Simulation summary

crystal	symmetry	method	result
AlNiPt2	Cmmm	r²SCAN	elastic constant (C11) 378 GPa; elastic constant (C12) 174 GPa; elastic constant (C13) 126 GPa; elastic constant (C22) 270 GPa; elastic constant (C23) 197 GPa; elastic constant (C33) 355 GPa
CoZr4S8	C2/m	r²SCAN	elastic constant (C44) 55.2 GPa; elastic constant (C55) 25.7 GPa; elastic constant (C66) 27.4 GPa; elastic constant (C15) 1.5 GPa; elastic constant (C25) -7.5 GPa; elastic constant (C35) 9.9 GPa
Ga2Zn2Mg2La	R-3m	r²SCAN	elastic constant (C11) 146 GPa; elastic constant (C12) 30.7 GPa; elastic constant (C13) 29.9 GPa; elastic constant (C33) 98.3 GPa; elastic constant (C44) 49.4 GPa; elastic constant (C14) 9.5 GPa
Rh2Ca2GeSi	P4mm	r²SCAN	elastic constant (C11) 167 GPa; elastic constant (C12) 61.3 GPa; elastic constant (C13) 45.8 GPa; elastic constant (C33) 82.0 GPa; elastic constant (C44) 43.2 GPa; elastic constant (C66) 91.6 GPa
NaLiTe	Pnma	r²SCAN+rVV10	elastic constant (C11) 51.2 GPa; elastic constant (C12) 14.6 GPa; elastic constant (C13) 12.5 GPa; elastic constant (C22) 55.1 GPa; elastic constant (C23) 20.6 GPa; elastic constant (C33) 42.4 GPa
MoNb15O40F	C2	r²SCAN	elastic constant (C44) 49.3 GPa; elastic constant (C55) 71.8 GPa; elastic constant (C66) 41.8 GPa; elastic constant (C15) -37.8 GPa; elastic constant (C25) -10.7 GPa; elastic constant (C35) 27.1 GPa
Sn2Ir2Mg	Pmmn	r²SCAN	elastic constant (C11) 222 GPa; elastic constant (C12) 104 GPa; elastic constant (C13) 131 GPa; elastic constant (C22) 211 GPa; elastic constant (C23) 88.4 GPa; elastic constant (C33) 189 GPa
Zn5PtZr	P4/mmm	r²SCAN	elastic constant (C11) 207 GPa; elastic constant (C12) 23.6 GPa; elastic constant (C13) 104 GPa; elastic constant (C33) 153 GPa; elastic constant (C44) 78.9 GPa; elastic constant (C66) 26.6 GPa